DFT results

compound	case	method	remark	energy of the highest point on the proposed path relative to the adsorbed reactant [eV]	apparent activation energy along the proposed path, relative to the reactant in the gas phase [eV]
the reaction Al(hfac)(CH3)2* → Al(CH3)2* + hfac* on Al/Cu-terminated θ-CuAl2(101)	hfac: hexafluoroacetylacetonate	r2SCAN+rVV10//rev-vdW-DF2	the same calculation in rev-vdW-DF2 missed its lab check; no saddle, and the path may rise further	0.87	-1.15